Computed values

v2-sregTM gives W4TaN5 in P-6m2, No. 187 an electronic DOS in a window of about ±0.4 eV centered on the Fermi energy of 0.450 states/eV per atom. optB86b-vdW predicts that MnSr3N3 in P63/m, No. 176 has an electronic DOS in a window of about ±0.4 eV centered on the Fermi energy of 0.476 states/eV per atom, a spin polarisation in the vicinity of the Fermi level of 55.20 % and a maximum site-projected spin moment of 1.073 μ_B. DFT-PBEsol gives a selenium substitutional on phosphorus (Se_P) in HfSc2P2 in P4/mbm, No. 127 (substituted fraction x = 1/16) an electronic DOS in a window of about ±0.4 eV centered on the Fermi energy of 0.685 states/eV per atom. OFR2 gives Cu5Zr in P6/mmm, No. 191 an electronic DOS in a window of about ±0.4 eV centered on the Fermi energy of 0.702 states/eV per atom. DFT-PBEsol predicts that Cd substituting for Al (6-fold site) in Sr2CaAg2Al7 in C2/m (1 in 21) has an electronic DOS in a window of about ±0.4 eV centered on the Fermi energy of 0.416 states/eV per atom. DFT (r2SCAN) predicts that a neutral C interstitial in Fe3Co4 in I4/mmm (35-atom cell) has an electronic DOS in a window of about ±0.4 eV centered on the Fermi energy of 0.448 states/eV per atom, a spin polarisation in the vicinity of the Fermi level of -36.56 %, a net spin magnetisation per cell of 78.08 μ_B and a maximum site-projected spin moment of 3.058 μ_B. DFT (r2SCAN) gives a nickel substitutional on zinc (Ni_Zn) (next to 4 Al and 8 Zn) in AlZn3 in P4/mmm, No. 123 (substituted fraction x = 1/24) an electronic DOS in a window of about ±0.4 eV centered on the Fermi energy of 0.269 states/eV per atom. TPSS predicts that 4H-barium ruthenate in P63/mmc, No. 194 has an electronic DOS in a window of about ±0.4 eV centered on the Fermi energy of 0.614 states/eV per atom.